Simulation summary

Within r2SCAN ΔSCF on r2SCAN+rVV10 geometries, a C atom (in a molecule with no bond to the surface; bonded to 2 H, O and C) of intact adsorbed BuOH on amorphous SiO2 with 4.1 OH groups/nm² (adsorption density 0.69 nm⁻²) (remark: not checked against measurements; one small patch, and a learned potential made the glass; the surface is metastable, as it has a lower form) is found to have a core-level C 1s binding-energy shift (relative to C bonded to 2 H, O and C in gaseous BuOH) of -0.14 eV, an initial-state part of the C 1s shift (relative to C bonded to 2 H, O and C in gaseous BuOH) of 0.59 eV and a final-state (screening) part of the C 1s shift (relative to C bonded to 2 H, O and C in gaseous BuOH) of -0.73 eV.
Within RPBE ΔSCF on r2SCAN+rVV10 geometries, a C atom (in C14H16Ru; bonded to 2 C and Ru, and to 2 Ru of the surface) of reacted Ru(EtCp)2 (split into C14H16Ru (on Ru) and 2 × H (on Ru)) on clean Ru(0001) (adsorption density 0.99 nm⁻²) (remark: not checked against measurements; other products may be lower) is found to have a ΔEB(C 1s) after adding the work function Φ of the adsorbate-free surface, relative to C bound to H, 2 C and Ru in gaseous (EtCp)2Ru (1.43, 1.43 and 2.18 Å from its non-H neighbors) of -0.61 eV.
A C atom (bonded to 3 H and Si; C-Si 1.85 Å) of intact adsorbed SiMe2(NMe2)2 on bare α-Al2O3 (0001) substrate (adsorption density 0.73 nm⁻²) was studied in HSE06 ΔSCF on r2SCAN+rVV10 geometries (remark: not checked against measurements; at best metastable, as a reacted form is lower), where its C 1s BE shift referenced to C attached to 3 H and one Si in BDMADMS vapor equals 0.03 eV.
Within PBEsol ΔSCF on r2SCAN+rVV10 geometries, a C atom (in CH3; bonded to 3 H, and to Si of the surface) of reacted AlMe3 (split into C2H6AlCl (with Cl from the slab, with no bond to the surface) and CH3 (on Si)) on Si(111), with one Cl on each top Si atom (coverage 0.87 per nm²) (remark: not checked against measurements; other products may be lower) is found to have a shift in C 1s binding energy from that of C bonded to 3 H and Al in gaseous trimethylaluminum (TMA) of -0.38 eV.
A C atom (bonded to H and 2 C; one of 3 alike) of intact adsorbed MgCp2 on monoclinic HfO2(-111) hydroxylated to 2.3 bridged and 2.3 terminal OH groups/nm² (adsorption density 0.76 nm⁻²) was studied in PBEsol ΔSCF on r2SCAN+rVV10 geometries (remark: not checked against measurements; partly dissociated, with a bond stretched by over 18%), where its C 1s BE shift from Cp2Mg vapor (reference atom: C bonded to H, 2 C and Mg) equals -1.75 eV.
A C atom (bonded to 2 H, C and Ru, and to Mo of the surface) of intact adsorbed RuCpEt(CO)2 on clean Mo(110) (adsorption density 0.89 nm⁻²) was studied in PBEsol ΔSCF on r2SCAN+rVV10 geometries (remark: not checked against measurements), where its core-level C 1s binding-energy shift (relative to C bonded to 2 H, C and Ru in gaseous RuCpEt(CO)2, after adding the adsorbate-free surface's work function) equals -0.69 eV.
Within r2SCAN ΔSCF on r2SCAN+rVV10 geometries, a C atom (bonded to 2 H and 2 C) of intact adsorbed EtCOOH on clean RuAl(110) (adsorption density 1.00 nm⁻²) (remark: not checked against measurements) is found to have a core-level C 1s binding-energy shift (relative to C bonded to 2 H and 2 C in gaseous EtCOOH, after adding the adsorbate-free surface's work function) of -1.60 eV, an initial-state part of the C 1s shift (relative to C bonded to 2 H and 2 C in gaseous EtCOOH, after adding the adsorbate-free surface's work function) of 0.58 eV and a final-state (screening) part of the C 1s shift (relative to C bonded to 2 H and 2 C in gaseous EtCOOH, after adding the adsorbate-free surface's work function) of -2.18 eV.
Within HSE06 ΔSCF on r2SCAN+rVV10 geometries, a C atom (bonded to 3 H and Si; C-Si 1.87 Å) of intact adsorbed SiMe2(NMe2)2 on bare AlN(10-10) (coverage 1.08 per nm²) (remark: not checked against measurements; at best metastable, as a reacted form is lower) is found to have a C 1s BE shift referenced to C attached to 3 H and one Si in BDMADMS vapor of 1.23 eV.